Simulation summary

Sr2Ga in Pnma, No. 62 by r2SCAN -> theoretical density 3.78 g/cm^3, formation energy ΔEcp relative to the most competing phases 36 meV per atom, cohesive energy 2.45 eV atom⁻¹, DOS at the Fermi level 0.50 per eV per atom